Simulation summary

compound & system & method & remark & result \\
\hline
Al on Si's site near the interface of SiO2 on the polar faces of 4H-SiC & 5.9 Å into the 4H-SiC from interface 1, the Si face, (0001), of 4H-SiC against SiO2 & HSE06 & one site in one model; shallow levels aren't counted & favored charge state with the Fermi energy at the 4H-SiC VBM 0.00 e; stable charge q for a Fermi energy at the 4H-SiC conduction-band edge -1 e \\
m-zirconium oxide & C–Hf complex (CO–HfZr), charge +4, at a 3-fold site of O, C1 symmetry, atom: the defect's C, with 2 O and 2 Zr as neighbours & r2SCAN & the structure may be metastable in r2SCAN & largest wavenumber from the one-atom partial Hessian (rest of the lattice frozen) 1079 cm⁻¹; Einstein wavenumber along the intermediate principal axis (all other atoms fixed) 977 cm⁻¹; lowest vibrational wavenumber from the single-atom partial Hessian (all other atoms frozen) 527 cm⁻¹ \\
amorphous SiO2 on amorphous InGaZnO4 (model 2) & Zn atom (bonded to 4 O at 1.95 to 2.17 Å; 4.5 Å from the defect's centre; 0.9 Å into the amorphous InGaZnO4 from the interface) at an O vacancy with 2 N in place of 2 O beside it (charge +5; spin moment 1 μB; 4.0 Å into the amorphous InGaZnO4 from the interface) in a stack & r²SCAN ΔSCF on HSE06 geometries & atoms' shifts narrowly missed their lab check; one small model of the interface; the mean of any spin-split line; includes a wider rearrangement of the stack; an unsure alignment; atoms move off their sites; the defect has rebonded away from its first site & defect-induced shift in the Zn 2p binding energy of the same atom 1.33 eV \\
α-cristobalite SiO2(101) with 4.9 single silanols per nm² & Ta atom (in C8H24N4O3Ta; bonded to 4 N and O, and to O of the surface) of the adsorbed product of the step O-Ta(NMe2)4* + O3 → O-Ta(NMe2)3(NMeCH2-OOOH)* (earlier: Ta(NMe2)5 binds at O-H and loses NMe2 as HNMe2), coverage 0.61 per nm² & HSE06 ΔSCF on r²SCAN+rVV10 geometries & its lab check passed, but had no case like this; its calibration, in a metal, may not carry over; the product may have lower forms; less sure for a transition metal in a compound & Ta 4f7/2 binding energy (referenced to the vacuum level of the adsorbate-free surface, calibrated to one measured line) 30.60 eV \\
β-Si3N4(0001) with 6.0 NH2 and 6.0 NH per nm² & etch step (*N)2Si(OH)2 + H3PO4(g) → (*N)Si(OH)2(OPO(OH)2)···*NH (H3PO4 adding across the Si-N back bond; once the site has reacted with 1 H2O; the site also has a dative bond to *NH2), 1.50 nm² cell & transition-state theory on rev-vdW-DF2//r²SCAN+rVV10 & r2SCAN+rVV10 missed its lab check on barriers; a higher saddle may lie on the way & log10 of the rate in s⁻¹ at which a free site reacts over the barrier with the gas at 1 Torr, 600 °C 4.4; base-10 logarithm of the forward rate constant in s⁻¹ at 25 °C, with the adsorbed state as the initial state 0.4; base-10 logarithm of the forward rate constant in s⁻¹ at 250 °C, with the adsorbed state as the initial state 6.1; base-10 logarithm of the forward rate constant in s⁻¹ at 600 °C, with the adsorbed state as the initial state 9.2 \\
initially clean bixbyite Y$_{2}$O$_{3}$(111) after adsorption of 6.2 HBr/nm² & in-plane supercell area: 1.94 nm2 & r²SCAN+rVV10 & a rebuilt layer, which a real surface needn't reach & ⟨q$_{Bader}$⟩ before modification, surface Y sites taking up 1 added Br 2.20 e; mean Bader charge of surface Y bonded to 1 added Br, after modification 2.23 e; pre-modification average Y–O back-bond distance (bonds that remain unbroken) at surface Y sites that bind 1 added Br 2.281 Å; mean d(Y–O) of intact back bonds, post-modification, surface Y with 1 added Br 2.317 Å \\
isolated slab with 3 metal-atom layers built from bulk P42/nmc HfO$_{2}$ in the (101) orientation & hkl in the 3.6 × 3.6 × 5.2 Å cell setting, 4 H$_{2}$O/45 Å² adsorbed on each face & r²SCAN+rVV10 & this method missed its lab check; the bare film is only metastable; it may have no barrier to the lower form; only metastable & average adsorption energy E$_{ads}$ per H$_{2}$O molecule, referenced to the clean slab (negative if favourable) -1.281 eV \\
solid Bi2(Et)4 & molecular solid crystallizing in P21/c, primitive cell containing 2 formula units & r²SCAN+rVV10//rev-vdW-DF2 & the same calculation in rev-vdW-DF2 missed its lab check on differences between like compounds; melting and decomposition are ignored & log10 VP (Pa, 0 °C) -2.0; log10 VP (Pa, 25 °C) -0.3; log10 VP (Pa, 50 °C) 1.1; log10 VP (Pa, 100 °C) 3.3; sublimation temperature at 1 Torr vapor pressure 345 K \\